Simulation summary

| compound | space group | system | theory | remark | result |
|---|---|---|---|---|---|
| ordered Ta0.2Nb0.8N | #187 | -2.4% (11-20) biaxial strain | DFT-r2SCAN | - | volume 10 Å³ per atom |
| HfSnS4 | #65 | -1.5% axial strain in the [100] direction | optB88-vdW | - | calculated band gap 0.0 eV |
| CdMnSe2 | #8 | - | PBE0 | - | largest spin moment on one atom 4.330 μB |
| AgAuF4 (silver tetrafluoroaurate) | #140 | - | PW91 | - | calculated smallest direct gap 1.135 eV |
| Bi2S3 (bismuth sulfide) | - | two-dimensional crystal | PBE+D3 | - | ionization potential 6.5 eV |
| IrAl2 | #123 | under uniaxial strain of +1.5% in the [110] direction, other dimensions fixed | RPBE | without LO-TO splitting | highest zone-center phonon frequency 354 cm⁻¹ |
| PbAl2ZrO6 | P4/mmm | - | MACE-MPA-0 (machine-learned potential) | - | shear modulus (Hill average) 111.2 GPa; Young's modulus (Hill average) 274.1 GPa; elastic constant C11 297.2 GPa; elastic constant C12 133.1 GPa; elastic constant C13 103.2 GPa; elastic constant C33 270.8 GPa |
| GaAl2B2As5 | #44 | -2% axial strain in the [100] direction | DFT-r2SCAN | - | hole mass (harmonic mean over directions) 0.249 m_e; energy relative to the unstrained cell 3.951 meV/atom; uniaxial stress, positive in tension -3.409 GPa |